DFT results

## Zr3TiF15 (space group C2/c)
HSE06 results
calculated band gap E_g: 3.11 eV

## La4NiIr2 (space group C2/m, no. 12)
r2SCAN results
compression modulus: 53 GPa

## Fr2RbTaPo4 (space group I-42m, no. 121)
r2SCAN+rVV10 results
electron effective mass in the ab plane: 0.86 m0
electron effective mass along the c axis: 0.96 m0

## SrCaSn2Te4 (space group P2/m)
r2SCAN+rVV10 results
elastic tensor component C46: 16.3 GPa

## Ca5YPt6 (space group Cmmm, no. 65)
r2SCAN results
imaginary dielectric function ε_2 (interband only) at 0.5 eV: 25
imaginary dielectric function ε_2 (interband only) at 0.75 eV: 39
imaginary dielectric function ε_2 (interband only) at 1 eV: 55
imaginary dielectric function ε_2 (interband only) at 1.25 eV: 45
imaginary dielectric function ε_2 (interband only) at 1.5 eV: 35
imaginary dielectric function ε_2 (interband only) at 2 eV: 12

## Sr2Au3Sn6 (space group P-62m, no. 189)
r2SCAN results
minimum Au–Sn interatomic distance: 2.69 Å
minimum Sr–Sn interatomic distance: 3.48 Å

## Ce2InBr8 (space group C2/m)
r2SCAN+U results
net magnetization: 0.00 μB per atom

## Rb2ThSe3 (space group C2/m)
r2SCAN+rVV10 results
ΔH_f: -1.83 eV/atom

## NiCu3Au4 (space group Pmmm, no. 47)
r2SCAN results
density of states at the Fermi level: 0.39 per eV per atom

## BaCa5Mg6 (space group Cmmm, no. 65)
r2SCAN results
elastic tensor component C11: 54.5 GPa
elastic tensor component C12: 0.0 GPa
elastic tensor component C13: 17.9 GPa
elastic tensor component C22: 51.2 GPa
elastic tensor component C23: 20.9 GPa
elastic tensor component C33: 31.7 GPa

## GdWO4Br (space group P-1, no. 2)
r2SCAN results
mean Gd Bader volume: 15.0 Å^3
mean W Bader volume: 11.2 Å^3
mean O Bader volume: 16.3 Å^3
mean Br Bader volume: 36.2 Å^3

## Fe2Sn(PO4)3 (space group R-3c)
r2SCAN+U results
ΔH_f: -2.13 eV/atom

## Hf3Ni2AuZn3 (space group P-62m, no. 189)
r2SCAN results
CIELAB lightness L*: 81
CIELAB a* (+ red, − green): -4
colour coordinate b*: 2
C*: 4

## Sc4Pt3Ag (space group R-3m, no. 166)
r2SCAN results
intensity reflection coefficient at 450 nm: 21 %
intensity reflection coefficient at 550 nm: 42 %
intensity reflection coefficient at 633 nm: 58 %
intensity reflection coefficient at 650 nm: 60 %

## GaTaSe2 (space group P-6m2, no. 187)
r2SCAN results
calculated electronic band gap E_g with SOC included: 0.00 eV

## LaY11 (space group P6/mmm, no. 191)
r2SCAN results
ΔH_f: 0.06 eV/atom

## Ca3Au9Zn2 (space group Immm)
r2SCAN results
3d-projected local density of states at the Fermi level per eV per calcium atom: 0.33
5d-projected local density of states at the Fermi level per eV per gold atom: 0.064
3d-projected local density of states at the Fermi level per eV per zinc atom: 0.005

## VW (space group Cmmm)
r2SCAN results
minimum V–W interatomic distance: 2.63 Å

## Pt2Cu3Zn (space group P21/m, no. 11)
r2SCAN results
σ_abs/V for a small spherical nanoparticle in water at λ = 400–700 nm: 20 μm²/μm³
σ_abs/V for a small spherical nanoparticle in water at λ = 700–1350 nm: 4.3 μm²/μm³

## Ni6ZnGa5 (space group Cmmm)
r2SCAN results
density of states at the Fermi level: 0.44 per eV per atom

## Tl6Br3ClF2 (space group C2/m)
r2SCAN+rVV10 results
chlorine electric field gradient (V_zz): -2.24 ×10²¹ V/m²
EFG asymmetry parameter η at the Cl site: 0.11
absolute value of the nuclear quadrupole coupling constant of chlorine: 4.43 MHz
highest NQR transition frequency for Cl: 2.22 MHz
fluorine electric field gradient (V_zz): 0.45 ×10²¹ V/m²
EFG asymmetry parameter η at the F site: 0.58

## Ba2Pt3IrO12 (space group C2/m, no. 12)
HSE06 results
calculated band gap E_g: 0.00 eV

## KTl2PO4 (space group Pmn21, no. 31)
r2SCAN+rVV10 results
ΔH_f: -1.89 eV/atom

## VP2O4Cl7 (space group P-1, no. 2)
r2SCAN+rVV10 shifted to the HSE06 gap results
index of refraction at 48° to the b-axis for a wavelength of 589 nm: 1.79
n(589 nm) nearly ⊥ ab: 1.90
refractive index for 589 nm light polarised at an angle of 32° to the a-axis: 1.93

## C10H20Cl2CuN4O10 (space group P-1, no. 2)
r2SCAN+rVV10 results
modulus of elasticity in shear: 8.0 GPa
elastic modulus (E): 21.3 GPa
transverse contraction ratio: 0.33
crystallographic density D_x: 1.90 g/cm3
bulk modulus of elasticity: 17.7 GPa
Ranganathan–Ostoja-Starzewski anisotropy index: 3.0

## Zr2CrCoIr2Al2 (space group P-4m2, no. 115)
r2SCAN results
imaginary dielectric function ε_2 (interband only) at 0.5 eV: 7.8
imaginary dielectric function ε_2 (interband only) at 0.75 eV: 12
imaginary dielectric function ε_2 (interband only) at 1 eV: 17
imaginary dielectric function ε_2 (interband only) at 1.25 eV: 21
imaginary dielectric function ε_2 (interband only) at 1.5 eV: 21
imaginary dielectric function ε_2 (interband only) at 2 eV: 17

## Mg4PdGa (space group I422, no. 97)
r2SCAN results
4d-projected local density of states at the Fermi level per eV per palladium atom: 0.13
4s-projected local density of states at the Fermi level per eV per gallium atom: 0.076
4p-projected local density of states at the Fermi level per eV per gallium atom: 0.43

## Fr2KCmF6 (space group I4/m, no. 87)
r2SCAN results
energy above the hull (EAH): 0.0 meV atom⁻¹
crystallographic density D_x: 6.23 g/cm3
total magnetic moment: 7 μB per formula unit
heat of formation with spin-orbit effects included: -3.426 eV/atom

## NiPt3Sn (space group Pnma)
r2SCAN results
saturation magnetisation μ_0M_s: 0.19 T
spin polarization at E_F: -44 %

## Ti2TaMo (space group F-43m, no. 216)
r2SCAN results
density of states at the Fermi level: 0.99 per eV per atom

## Fr2IF (space group P4/nmm, no. 129)
r2SCAN+rVV10 results
energy separation ΔE to the next valence band: 0.00 eV

## La6SbTe3S2 (space group C2/m, no. 12)
r2SCAN+rVV10 results
barycentre of the filled part of the S 3p band referenced to the Fermi energy: -4.68 eV